First-principles data

- AlAsIn₂Sb₂ (space group P3m1), (0001) plane strained biaxially by +2.4%: DFT-PBE ΔE vs. the undeformed cell 10.39 meV/atom, direction-averaged in-plane stress σ_ip (positive for tension) 2.087 GPa
- C₆Hf₃NbTa₂ (space group C2/m), (001) plane strained biaxially by -1%: PET-MAD-S 1.6 (machine-learned potential) ΔE vs. the undeformed cell 3.344 meV/atom, direction-averaged in-plane stress σ_ip (positive for tension) -4.592 GPa